DFT results

r2SCAN-L predicts that magnesium tin oxide (Mg2SnO3) (space group P2/m) has a median of the energy distribution of optical transitions of 2.454 eV.

r²SCAN predicts that RbLiGeF6 (space group P312) (+3% biaxial strain in the (11-20) plane) has a median of the energy distribution of optical transitions of 16.75 eV, an E_strain of 3.221 meV per atom and a direction-averaged in-plane stress σip (positive for tension) of 1.497 GPa.

r²SCAN gives strontium lutetium indium telluride (Sr2LuInTe4) (space group P2/m) a median of the energy distribution of optical transitions of 4.241 eV.

MVS gives chalcopyrite CuGaSe2 (space group I-42d) (+1.6% biaxial strain in the (110) plane) a median of the energy distribution of optical transitions of 5.485 eV.

r²SCAN gives chalcopyrite BCuSe2 a median of the energy distribution of optical transitions of 5.032 eV.

r²SCAN predicts that MgB2GeO6 (space group R-3) has a median of the energy distribution of optical transitions of 12.79 eV.

GGA-PBEsol gives Ba2MgO6Se (space group Fm-3m) (+1.2% biaxial strain in the (001) plane) a median of the energy distribution of optical transitions of 8.908 eV, an E_strain of 2.033 meV per atom and a direction-averaged in-plane stress σip (positive for tension) of 2.371 GPa.

GGA-PBEsol predicts that Ca2MgSe7Si2 (space group P-421m) has a median of the energy distribution of optical transitions of 5.276 eV.

GGA-PBEsol gives Cs2FH5Sn (space group I4mm) (on the lattice of Rb2SnH5F) a median of the energy distribution of optical transitions of 7.590 eV.

r2SCAN+D3(BJ) predicts that B3N2P (space group Fmm2) (at 2 GPa) has a median of the energy distribution of optical transitions of 4.840 eV.

HSE06+BSE predicts that cubic perovskite CdF3Tl has a median of the energy distribution of optical transitions of 7.299 eV.

GGA-PBEsol predicts that AgYF4 (space group P4/mmm) has a median of the energy distribution of optical transitions of 11.06 eV.

HSE06+BSE predicts that AsNa2O4Y (space group P2/m) has a median of the energy distribution of optical transitions of 5.822 eV.

TASK gives Ga3InPSb3 (space group Amm2) (+1.5% biaxial strain in the (100) plane) a median of the energy distribution of optical transitions of 3.917 eV.

GGA-PBEsol predicts that ordered GeS0.2Te0.8 (space group R-3m) has a median of the energy distribution of optical transitions of 1.202 eV.

LDA predicts that akimotoite (MgSiO3) (space group R-3) has a median of the energy distribution of optical transitions of 12.98 eV.

TASK predicts that calcium gallium oxide (Ca3Ga2O6) (space group I4/mmm) (+1% uniaxial strain along [100]) has a median of the energy distribution of optical transitions of 10.66 eV.

WC predicts that Cd2Pb2Se3Te (space group P3m1) has a median of the energy distribution of optical transitions of 3.734 eV.

r²SCAN predicts that CdCu2SiTe4 (space group Fmm2) has a median of the energy distribution of optical transitions of 3.662 eV.

GGA-PBEsol predicts that lutetium niobium vanadium oxide (Lu2NbVO8) (space group C2) (at 4.5 GPa) has a median of the energy distribution of optical transitions of 7.014 eV.

GGA-PBEsol predicts that In2AlGaS4 (space group P1) has a median of the energy distribution of optical transitions of 3.585 eV.

r2SCAN+D3(BJ) gives In3Al2As3Sb2 (space group Imm2) a median of the energy distribution of optical transitions of 3.903 eV.

r²SCAN predicts that hafnium tantalum tungsten oxide (HfTa2WO10) (space group P4) (at 10 GPa) has a median of the energy distribution of optical transitions of 7.914 eV.

r²SCAN gives PbTe (space group P63/mmc) (+2% uniaxial strain along [0001]) a median of the energy distribution of optical transitions of 2.639 eV, an E_strain of 2.294 meV per atom and a uniaxial stress (tension positive) of 1.041 GPa.